## (1̄11) facet of monoclinic HfO₂ bearing 2.3 terminal and 2.3 bridging hydroxyl (OH) groups per square nanometer, HfCl4 adsorbed on a full inhibitor layer of aniline (bound by aniline + OH* → C6H6N* + H2O; 4.6 per nm²), 1.31 nm² supercell
rev-vdW-DF2//r2SCAN+rVV10 results
remark: not checked against measurements
adsorption energy for molecular (undissociated) adsorption, negative if favorable: -0.30 eV